DFT results

Calculations on SiGe2C2 [Cm] with PBE (remark: doubtful: the cell and its end members may not have kept one structure) yield a mixing enthalpy with respect to Cm Si3C2 and Cm Ge3C2 of 97.64 meV per atom.